Simulation summary

compound; space group; case; method; remark; result
the gas-phase dissociative electron attachment e⁻ + Co(CO)2(NO)(NCMe) → Co(CO)2(NCMe)⁻ + NO; -; NCMe: acetonitrile; r2SCAN-D4//ωB97X-D3(BJ); "not checked against measurements; the double hybrid and the other functionals disagree"; thermochemical threshold energy at 0 K 0.21 eV
Si(100)-(2×1):H,NH2 with one of each on every dimer and all NH2 along the same edge of the row; -; reacted N2O (split into N2 (with no bond to the surface) and O (on Si)), at a coverage of 0.85/nm²; r2SCAN on r2SCAN+rVV10 geometries; other products may be lower; shift of the vacuum level by the adsorbate (relative to the adsorbate-free surface) -0.04 eV
single Hf atom adsorbed at a close-packed step of Cu(100); -; -; transition-state theory on RPBE with r2SCAN+rVV10's prefactor; "the same calculation in r2SCAN+rVV10 missed its lab check on barriers; the adatom is metastable, as it's lower once it enters or rearranges the surface"; "rate per path of descending the step by a hop (25 °C) 1.5e-09 s⁻¹; rate per path of descending the step by a hop (100 °C) 2.8e-05 s⁻¹; rate per path of descending the step by a hop (250 °C) 2.1 s⁻¹; rate per path of descending the step by a hop (400 °C) 1000 s⁻¹"
luzonite Ga3AlAs4; P-43m; Nb on Ga's site, an ordered alloy; hybrid DFT (HSE06); -; "highest stable charge 1 e; lowest stable charge 0.00 e"
SiC (silicon carbide); P63mc; Ge substituting for Si at an a-type threading edge dislocation (TED), 4H polytype, b = 1/3⟨11-20⟩, line direction [0001], slip plane (1-100), lowest-energy core found, defect spacing 10.1 Å along the line; DFT (r2SCAN); -; "distance from Ge to its nearest atom (in the bulk, charge 0) 1.96 Å; Löwdin charge of Ge (in the bulk, charge 0) 0.89 e; relaxation volume (in the bulk, charge 0) 3.0 Å³"
amorphous ternary oxide containing gallium and zinc in a mole ratio of 2 to 1; -; Ga atom (bonded to 4 O at 1.78 to 1.87 Å), melt-quench model no. 8, without defects; HSE06 on r2SCAN geometries; "such values missed their lab check; a learned potential made the glass"; quadrupole coupling C_Q of ⁷¹Ga 15.0 MHz
ordered Hf0.5Zr0.5O2; Pc; C(O)–La(Hf) complex, polar orthorhombic phase, Hf and Zr in alternate (001) planes, charge -1, at a 4-fold site of O, C1 symmetry, atom: the defect's C, with 1 O, 2 Zr, 1 Hf and 1 La as neighbours; DFT (r2SCAN); -; "single-atom (Einstein) wavenumber (stiffest axis, with all other atoms held) 823 cm-1; single-atom (Einstein) wavenumber (middle axis, with all other atoms held) 599 cm-1; single-atom (Einstein) wavenumber (softest axis, with all other atoms held) 507 cm-1"
amorphous phase of HfO2; -; reaction Hf-O + H2S → Hf-SH + H-O of one molecule with one Hf-O bond, single 2.12 Å bond picked for low TS energy, attacked Hf 7-fold coordinated by O, leaving O 3-fold coordinated by Hf with its other bonds at 103° and 141° to this one; rev-vdW-DF2 on r2SCAN+rVV10 geometries; "the same calculation in r2SCAN+rVV10 missed its lab check on reaction energies; a learned potential made the glass; other bonds change too; the search is unsure in glasses with a metal; the attacked bond doesn't fully break"; reaction energy (from the free gas and the empty glass, negative if favourable) 0.84 eV